First-principles data

DFT-r2SCAN gives a (11-21) slab of yttrium cobalt boride YCo4B (P6/mmm) a γ_surf of 2.23 J m⁻².